Simulation summary

formula	case	theory	remark	net number of unpaired spins at a separation of 1.2 Å
isolated neutral Zr–Sb diatomic system	most stable electronic state found within the spin-unrestricted approach	scalar-relativistic r2SCAN	spin-contaminated, so the true ground state's may differ	1